formula, space group, case, observed, functional, remark, result
HfV6Ge6, P6/mmm, "Mo_{V}, 1 in 18", -, rMS-RPBEl, doubtful: it includes the strain energy of another functional's geometry, substitution energy 0.56 eV
HfFe5, F-43m, -, -, PET-OMat-S (machine-learned potential), -, B_0 160 GPa
Sr2RuCoO6, C2/m, "neutral V_{Co}, 40-atom cell, from the pure elements", -, WC, doubtful: it includes the strain energy of another functional's geometry, defect formation enthalpy ΔH_f 3.23 eV
CdTe (cadmium telluride), P4_2/mnm, "(101) facet, 11.9 Å film", "bulk CdTe (β, F-43m): band gap 1.44 eV (300 K)", hybrid DFT (HSE06), -, calculated direct band gap 2.234 eV
CrVO4-type aluminum phosphate, -, "As_{P}, 1 in 8", -, DFT-LDA, doubtful: it includes the strain energy of another functional's geometry, substitution energy 4.30 eV
PbCdSe2, C2/m, "In_{Pb} (site 1 of 2), 1 in 12", -, MACE-MPA-0 (machine-learned potential), -, substitution energy 0.04 eV
V2O3, C2/m, "(001) surface, 12.9 Å film", -, DFT (r2SCAN), -, electronic DOS in a window of about ±0.2 eV centered on the Fermi energy 0.417 states/eV per atom; spin polarisation near the Fermi level 86.23 %
stannite Cu2HgSnTe4, -, "Ni_{Hg}, 1 in 4", -, DFT (r2SCAN), "doubtful: the k-mesh, or the interpolation on it, may be too coarse", relative variation of the volume per atom -3.252 %
Nb3IrPt2, P4/mmm, "(110) facet, 4.0 Å film", -, HISS, doubtful: it includes the strain energy of another functional's geometry, surface energy 2.81 J/m²
Li6CoO4, P4_2/nmc, -, -, AM05+U, -, largest single-site spin moment (m_max) 2.604 Bohr magnetons
Hf4ZrTiN6, P3, "neutral V_{N}, 36-atom cell, from the pure elements", -, hybrid DFT (HSE06), doubtful: it includes the strain energy of another functional's geometry, defect formation enthalpy ΔH_f 3.32 eV
Zr2AuAg, I4/mmm, "(100) facet, 8.5 Å film", -, EAM (force field), -, surface energy 1.32 J/m²